We ran HSE06 on Mn substituting for Cu in HfCuAl5 [P4/mmm] (1 in 4) and found that its D(E) averaged from about 0.4 eV below to about 0.4 eV above E$_F$ is 0.277 states/eV per atom. When a rhodium substitutional on germanium (Rh$_{\mathrm{Ge}}$) (4-fold site) in γ-Ge$_3$N$_4$ [No. 227] (1 out of 12) is calculated with r²SCAN+D3(BJ)-ATM, the substitution energy E$_{sub}$ is 3.90 eV.